Simulation summary

r2SCAN+rVV10 run on Mo(110) slab with a p(2×1) array of O adatoms in threefold-coordinated hollows (½ monolayer), F atom (bonded to H, and to Mo of the surface; donating an H bond to O) of intact adsorbed HF, adsorbed at an areal density of 0.89/nm² (remark: at best metastable, as a reacted form is lower) finished: bond length F-H = 0.98 Å, bond length F-Mo (to the surface) = 2.39 Å, hydrogen-bond length from H to its acceptor (donated to O) = 1.53 Å, height above the adsorbate-free surface's top heavy atom = 1.2 Å
r2SCAN+rVV10 run on α-cristobalite SiO2(101) with 4.9 Q³ silanols/nm², F atom (in a molecule with no bond to the surface; bonded to H; accepting 2 H bonds from O, donating an H bond to O) of intact adsorbed HF, adsorbed at an areal density of 0.61/nm² finished: bond length F-H = 0.97 Å, shortest hydrogen-bond length from H to its acceptor (accepted from O) = 1.80 Å, hydrogen-bond length from H to its acceptor (donated to O) = 1.53 Å, height above the adsorbate-free surface's top heavy atom = 0.9 Å
r2SCAN+rVV10 run on non-crystalline Al2O3 carrying 7.2 fluorine atoms per nm² of surface, F atom (bonded to H, and to Al of the surface; donating an H bond to F) of intact adsorbed HF, adsorbed at an areal density of 0.90/nm² (remark: one small patch, and a learned potential made the glass; the surface is metastable, as it has a lower form; at best metastable, as a reacted form is lower; a bond of the surface opens) finished: bond length F-H = 1.03 Å, bond length F-Al (to the surface) = 1.91 Å, hydrogen-bond length from H to its acceptor (donated to F) = 1.38 Å, height above the adsorbate-free surface's top heavy atom = 0.1 Å